Simulation summary

bixbyite In2O3 [Ia-3], Mn on In's site, charge +1, spin 3/2, on the In site with 6 O at a mean 2.18 Å, about S6 symmetry, nucleus: In with 6 O at 2.12 to 2.28 Å, 3.31 Å from the atom with the most spin, mean of 6 alike / DD-PBE0 on HSE06 geometries (remark: the isotropic part lacks core polarization) / Fermi contact hyperfine parameter a of ¹¹⁵In: 31.9 MHz / ¹¹⁵In dipolar hyperfine coupling T (A∥ = A_iso + 2T): 1.53 MHz
monoclinic InGaZnO4 [No. 10], complex formed by a vacant In site and a Si dopant on a Ga site (Vac_In–Si_Ga), Ga and Zn ordered in rows, charge -1, spin 1/2, on the In site with 6 O at a mean 2.19 Å, about C1 symmetry, nucleus: In with 6 O at 2.14 to 2.24 Å, 5.06 Å from the atom with the most spin / hybrid DFT (HSE06) (remark: the isotropic part lacks core polarization) / Fermi contact hyperfine parameter a of ¹¹⁵In: -5.12 MHz / ¹¹⁵In dipolar hyperfine coupling T (A∥ = A_iso + 2T): 0.26 MHz